Simulation summary

compound  case  method  remark  result
H-covered Si(001)-2×1  reaction GaCH3(g) + H* → GaH(CH3)* (insertion in a surface bond) at a surface Si atom, 2.36 nm² cell  transition-state theory on rev-vdW-DF2//r2SCAN+rVV10  not checked against measurements  log10 of the pseudo-first-order rate constant (s⁻¹) for reaction of a free site with the gas at 1 Torr and 400 °C 0.2; log10 of the pseudo-first-order rate constant (s⁻¹) for reaction of a free site with the gas at 1 Torr and 600 °C 0.8; log10 of the pseudo-first-order rate constant (s⁻¹) for reaction of a free site with the gas at 1 Torr and 800 °C 1.1; log10 of the pseudo-first-order rate constant (s⁻¹) for reaction of a free site with the gas at 1 Torr and 1000 °C 1.4; log10(k/s⁻¹) from the adsorbed state at 400 °C 5.9; log10(k/s⁻¹) from the adsorbed state at 600 °C 7.2
amorphous SiO2 with an areal OH density of 4.1 groups/nm²  reaction O-SiH3* + H2O → O-SiH2(OH)* + H2 (co-reactant's ligand exchange; following O-H* + SiH3(NiPr2) → O-SiH3* + HNiPr2; the grafted Si is bonded to one O of the surface), periodic surface cell, 1.45 nm²  transition-state theory on HSE06-D3(BJ)//r2SCAN+rVV10  r2SCAN+rVV10 missed its lab check on barriers; one patch of a glass that a learned potential made  log10 of the gas-surface reaction rate in s⁻¹ per free site at a reactant gas pressure of 1 Torr and 100 °C -7.4; log10 of the gas-surface reaction rate in s⁻¹ per free site at a reactant gas pressure of 1 Torr and 200 °C -5.9; log10 of the gas-surface reaction rate in s⁻¹ per free site at a reactant gas pressure of 1 Torr and 300 °C -5.0; log10 of the gas-surface reaction rate in s⁻¹ per free site at a reactant gas pressure of 1 Torr and 400 °C -4.3; log10(k/s⁻¹) from the adsorbed state at 100 °C -4.6; log10(k/s⁻¹) from the adsorbed state at 200 °C -1.6
Si0.5Ge0.5(100)-(2×1):H surface (one H per dimer atom)  reaction Si-H* + MoO2Cl2 → Si-MoO2Cl* + HCl (ligand exchange on a hydrogen-ended surface), periodic surface cell, 1.22 nm²  transition-state theory on HSE06-D3(BJ)//r2SCAN+rVV10 with a ωB97M-V cluster correction  not checked against measurements; one random arrangement of the alloy  log10 of the gas-surface reaction rate in s⁻¹ per free site at a reactant gas pressure of 1 Torr and 100 °C -10.1; log10 of the gas-surface reaction rate in s⁻¹ per free site at a reactant gas pressure of 1 Torr and 200 °C -7.7; log10 of the gas-surface reaction rate in s⁻¹ per free site at a reactant gas pressure of 1 Torr and 300 °C -6.1; log10 of the gas-surface reaction rate in s⁻¹ per free site at a reactant gas pressure of 1 Torr and 400 °C -5.0; log10(k/s⁻¹) from the adsorbed state at 100 °C -5.9; log10(k/s⁻¹) from the adsorbed state at 200 °C -1.9
a-HfF4  ligand transfer F* + BCl3 → Cl* + BFCl2, which hands Cl to a top Hf atom (originally bonded to 6 F), 1.39 nm^2 surface supercell  transition-state theory on ωB97M-V//r2SCAN+rVV10  r2SCAN+rVV10 missed its lab check on barriers; a lower path may exist; much of the barrier may be the way back from a partly reacted state; one site of one small amorphous model  log10 of the rate of passing over the activation barrier in s⁻¹ per available site, gas reactant at 1 Torr, 150 °C 4.6; log10 of the rate of passing over the activation barrier in s⁻¹ per available site, gas reactant at 1 Torr, 250 °C 3.9; log10 of the rate of passing over the activation barrier in s⁻¹ per available site, gas reactant at 1 Torr, 350 °C 3.4
(110) face of germanium capped with hydrogen atoms  reaction SnH4(g) + H* → SnH3* + H2(g) (exchange with a surface group; the two bonds swap partners) at a surface Ge atom, periodic surface cell, 1.36 nm²  transition-state theory on HSE06-D3(BJ)//r2SCAN+rVV10  not checked against measurements  log10 of the gas-surface reaction rate in s⁻¹ per free site at a reactant gas pressure of 1 Torr and 300 °C -10.4; log10 of the gas-surface reaction rate in s⁻¹ per free site at a reactant gas pressure of 1 Torr and 400 °C -8.3; log10 of the gas-surface reaction rate in s⁻¹ per free site at a reactant gas pressure of 1 Torr and 500 °C -6.8; log10(k/s⁻¹) from the adsorbed state at 300 °C -2.9; log10(k/s⁻¹) from the adsorbed state at 400 °C -0.7; log10(k/s⁻¹) from the adsorbed state at 500 °C 1.0
β-ZrF4(100)  ligand transfer F* + SiCl4 → Cl* + SiFCl3, which hands Cl to a top Zr atom (originally bonded to 6 F), 1.54 nm² cell  transition-state theory on rev-vdW-DF2//r2SCAN+rVV10  r2SCAN+rVV10 missed its lab check on barriers  log10 of the rate of passing over the activation barrier in s⁻¹ per available site, gas reactant at 1 Torr, 150 °C -7.3; log10 of the rate of passing over the activation barrier in s⁻¹ per available site, gas reactant at 1 Torr, 250 °C -5.9; log10 of the rate of passing over the activation barrier in s⁻¹ per available site, gas reactant at 1 Torr, 350 °C -4.9; log10(k/s⁻¹) from the adsorbed state at 150 °C 0.8; log10(k/s⁻¹) from the adsorbed state at 250 °C 2.9; log10(k/s⁻¹) from the adsorbed state at 350 °C 4.3
β-Si3N4(0001) with 6.0 OH and 6.0 NH per nm²  etch step (*N)2(*NH)Si(OH) + HF(g) → (*N)(*NH)SiF(OH) + *NH (HF breaking the Si-N back bond (to *N)), 1.50 nm² cell  transition-state theory on r2SCAN+rVV10  this method missed its lab check on barriers; the surface is metastable, as it has a lower form  log₁₀[r(1 Torr, 25 °C)/s⁻¹] for reaction from the gas phase (r per free site) -9.7; log₁₀[r(1 Torr, 250 °C)/s⁻¹] for reaction from the gas phase (r per free site) -4.6; log₁₀[r(1 Torr, 600 °C)/s⁻¹] for reaction from the gas phase (r per free site) -1.9; log10(k/s⁻¹) for barrier crossing from the adsorbed state at 25 °C -8.3; log10(k/s⁻¹) for barrier crossing from the adsorbed state at 250 °C 0.4; log10(k/s⁻¹) for barrier crossing from the adsorbed state at 600 °C 5.0
4H-SiC(0001) with a monolayer of H (one on each outermost Si atom)  etch step (*C)3SiH + CH3(g) → (*C)3Si• + CH4(g) (CH3• taking H), supercell cross-section 0.98 nm²  transition-state theory on rev-vdW-DF2//r2SCAN+rVV10  r2SCAN+rVV10 missed its lab check on barriers; on the hexagonally stacked one of this polytype's two terraces; semilocal DFT tends to lower or remove radicals' barriers  log₁₀[r(1 Torr, 250 °C)/s⁻¹] for reaction from the gas phase (r per free site) 4.9; log₁₀[r(1 Torr, 600 °C)/s⁻¹] for reaction from the gas phase (r per free site) 4.9
bare GaAs(111)A(2×2) slab  reaction CBr4(g) → CBr3* + Br* (dissociative adsorption; CBr3 goes to the As atom and Br to the Ga atom) at two bonded surface atoms (bare Ga and bare As), periodic surface cell, 1.66 nm²  transition-state theory on RPBE//r2SCAN+rVV10  r2SCAN+rVV10 missed its lab check on barriers  log10 of the gas-surface reaction rate in s⁻¹ per free site at a reactant gas pressure of 1 Torr and 400 °C -2.3; log10 of the gas-surface reaction rate in s⁻¹ per free site at a reactant gas pressure of 1 Torr and 550 °C -1.5; log10 of the gas-surface reaction rate in s⁻¹ per free site at a reactant gas pressure of 1 Torr and 700 °C -0.9